## clean Si(001)-2×1, calculated in a cell of four dimers, reaction Si2H6(g) → SiH3* + SiH3* (dissociative adsorption; the two halves go to facing atoms of two dimer rows) at whichever two nearby dimer atoms give the lowest path (bare Si and bare Si), 1.18 nm² cell
r2SCAN+rVV10 results
remark: a state with two lone dangling bonds may have a lower, spin-polarized form; its electronic state is in doubt
newly formed Si–Si bond length in the product (shorter of two): 2.34 Å
newly formed Si–Si bond length in the product (longer of two): 2.35 Å